Computed values

LDA run on tetragonal (P42/nmc) ZrO2 with Y on 12.5% of the cation sites and W on 6.25% of the cation sites, stress-free, one quasi-random Zr26Y4W2O64 cell (remark: the same calculation in r2SCAN+rVV10 missed its lab check; the tetragonal cell is distorted, and is tetragonal only on average) finished: total energy relative to the ferroelectric orthorhombic phase (Pca21) = -34.6 meV per formula unit
PBEsol run on nonpolar orthorhombic Pbcn polymorph of HfO2 at cation fractions of 6.25% Sr and 6.25% Mo, zero stress, one Hf28Sr2Mo2O64 special quasirandom structure (SQS) (remark: not checked against measurements) finished: total energy relative to the ferroelectric orthorhombic phase (Pca21) = 32.8 meV per formula unit
HSE06 on r2SCAN+rVV10 geometries run on monoclinic (P21/c) Hf0.5Zr0.5O2 with Na on 6.25% of the cation sites and compensating vacancies on 4.69% of the O sites, stress-free, one quasi-random Hf15Zr15Na2O61 cell (remark: not checked against measurements) finished: total energy relative to the ferroelectric orthorhombic phase (Pca21) = -67.2 meV per formula unit
r2SCAN run on tetragonal (P42/nmc) Hf0.5Zr0.5O2:Al,Cl with Al at a cation-site fraction of 6.25% and Cl at an anion-site fraction of 3.12%, zero stress, one Hf15Zr15Al2O62Cl2 special quasirandom structure (SQS) (remark: the same calculation in r2SCAN+rVV10 missed its lab check) finished: total energy relative to the ferroelectric orthorhombic phase (Pca21) = 28.5 meV per formula unit